- gaseous GeH3(OH): PBE0-D3(BJ) magnitude of the dipole moment 1.49 D, E_HOMO -8.44 eV, calculated HOMO/LUMO gap, ΔE_H-L 7.97 eV, ZPE 96.1 kJ mol⁻¹, S° at T = 298 K 272 J/(mol K), calculated harmonic wavenumber of the strongest IR absorption band 2136 cm^-1